Q: What does hybrid DFT (HSE06) give for ordered AgInSe₁.₂₅S₀.₇₅ in P1, #1?
A: The density is 5.325 g/cm³, the mean distance to the nearest neighbour is 2.538 Å, the lattice constant a is 6.929 Å, the lattice constant b is 7.280 Å, the lattice constant c is 8.543 Å and the mean distance from S to its 4 nearest neighbours is 2.531 Å.